Calculated properties

[HISS] As• site back-bonded to two Ga and one As, near the interface of Al2O3 grown on As-terminated GaAs(001), 1.2 Å into the GaAs from interface 1, the upper As-terminated (001) face of GaAs against Al2O3, total charge 0, reaction: As• + H2 → As-H + H (remark: one path at one site in one model; the dangling bond's spin starts on another atom; not checked against measurements): ΔE of reaction, isolated reactants to isolated products = 1.57 eV
[RPBE] N DB with two Ga back bonds and one Al back bond near the Si3N4/Al0.25Ga0.75N interfaces on the polar faces, 0.8 Å into the Al0.25Ga0.75N from interface 2, the N face, (000-1), of Al0.25Ga0.75N against Si3N4, total charge 0, reaction: N• + H2 → N-H + H (remark: one path at one site in one model; not checked against measurements): ΔE of reaction, isolated reactants to isolated products = -0.03 eV